Simulation summary

We ran rev-vdW-DF2//r2SCAN+rVV10 on the reaction O-H* + MgCp2 → O-Mg(C5H5)* + CpH (first ligand exchange) on OH/H-terminated Si(100)-(2×1) (one of each per dimer, all OH on the same side of the dimer row) (slab area 1.18 nm² per cell) (remark: not checked against measurements) and found that its reaction energy (from the separated reactants to the separated products) is -0.87 eV, its reaction energy (from the separated reactants to the adsorbed products, before desorption) is -0.93 eV and its desorption energy of the gaseous product is 0.06 eV. When the reaction Si(CH3)3(N(CH3)2)* → Si(CH3)2(N(CH3)2)* + CH3* on W(110) is calculated with optB88-vdW//rev-vdW-DF2 (remark: not checked against measurements), the reaction energy (each species adsorbed separately) is -1.33 eV. We ran r2SCAN+rVV10 on the reaction S (adatom) + Si (top layer) → S (top layer) + Si (adatom) (an adatom's exchange into the top layer) on clean Si(001)-(2×1) (periodic surface cell, 2.36 nm²) (remark: not checked against measurements; a bare dimer is flat rather than buckled in some state) and found that its reaction energy is 1.15 eV and its reaction energy (to the product, at the best site found) is 0.74 eV. We ran r2SCAN+rVV10 on the reaction O-H* + Hf(OtBu)4 → O-Hf(OtBu)3* + tBuOH (Hf(OtBu)4 = tetrakis(tert-butoxo)hafnium) at a full inhibitor layer of bis(dimethylamino)dimethylsilane (bound by SiMe2(NMe2)2 + H* → SiC4H12N* + C2H7N; 1.7 per nm²) on amorphous HfO2 surface with an OH density of 6.7 nm⁻² (simulation cell cross-section 1.19 nm²) (remark: not checked against measurements; a surface atom is drawn up, over an unknown barrier; one patch of a glass that a learned potential made) and found that its reaction energy (from the separated reactants to the adsorbed products) is 0.18 eV and its reaction energy (from the separated reactants to the separated products) is 0.54 eV. We ran RPBE//rev-vdW-DF2 on H atom transfer from adsorbed CH3CH to the Si-terminated Mo3Si(110) surface, leaving CH2CH* (remark: not checked against measurements) and found that its reaction energy (each species adsorbed separately) is 0.42 eV. When the surface reaction CHCHCCHO_ads → CHCHCCH_ads + O_ads on single-crystal Cu(111) is calculated with rev-vdW-DF2 (remark: not checked against measurements), the reaction energy (each species adsorbed separately) is 0.90 eV. We ran RPBE//rev-vdW-DF2 on the reaction cyclo[C(C(CH3)2)CH(O)CHC(CH2)CHCH]* → cyclo[C(C(CH2)(CH3))CH(O)CHC(CH2)CHCH]* + H* on Ru(0001) (remark: not checked against measurements) and found that its reaction energy (each species adsorbed separately) is -0.57 eV. When the reaction SiH3Cl* → SiH2Cl* + H* on Ni-terminated δ-Ni2Si(100) (axes b < a < c) is calculated with rev-vdW-DF2 (remark: not checked against measurements), the reaction energy (each species adsorbed separately) is -0.38 eV. We ran rev-vdW-DF2 on the reaction Pt(MeCp)(CH3)3* → Pt(CH3)3* + (MeCp)* on Pt(111) (remark: this method puts whole depositions too far uphill) and found that its reaction energy (each species adsorbed separately) is -2.26 eV. We ran rev-vdW-DF2 on the H-elimination step cyclo[C(CCH)CCHCHCH]* → cyclo[C(CC)CCHCHCH]* + H* on a NiAl(110) slab with Al/Ni termination (remark: not checked against measurements) and found that its reaction energy (each species adsorbed separately) is 0.24 eV. We ran optB88-vdW//rev-vdW-DF2 on (CH3)2NNH2(ads) → CH3N(CH3)NH(ads) + H(ads) on ε-TaN(10-11) (N termination) (remark: not checked against measurements) and found that its reaction energy (each species adsorbed separately) is -1.44 eV. When the reaction Mo((CH3)3CN)2(CH3NCH2)(N(CH3)2)* → Mo((CH3)3CN)2(N(CH3)2)* + CH3NCH2* on Mo(110) is calculated with optB88-vdW//rev-vdW-DF2 (remark: this method puts whole depositions too far uphill), the reaction energy (each species adsorbed separately) is -0.80 eV. We ran optB88-vdW//rev-vdW-DF2 on the reaction CHNH* → CH* + NH* on Al-terminated θ-CuAl2(001) (remark: not checked against measurements) and found that its reaction energy (each species adsorbed separately) is -1.53 eV. We ran RPBE//rev-vdW-DF2 on Ir(111): AlH3(N(CH3)3)* -> AlH2(N(CH3)3)* + H* (remark: this method puts whole depositions too far uphill) and found that its reaction energy (each species adsorbed separately) is -0.10 eV. When Rh(CH2CHCHCH2)* + O* → Rh* + CH2CHCHCH2O* on Rh(111) is calculated with optB88-vdW//rev-vdW-DF2 (remark: this method puts whole depositions too far uphill), the reaction energy (each species adsorbed separately) is 0.73 eV. When the reaction O-H* + PCl3 → O-PCl2* + HCl on amorphous SiO2 with 4.1 OH per nm² (1.45 nm² cell) is calculated with rev-vdW-DF2//r2SCAN+rVV10 (remark: not checked against measurements; one patch of a glass that a learned potential made; the slab has a lower form), the reaction energy (from the separated reactants to the adsorbed products) is -0.36 eV, the reaction energy (from the separated reactants to the separated products) is -0.04 eV and the desorption energy of the gaseous product is 0.32 eV.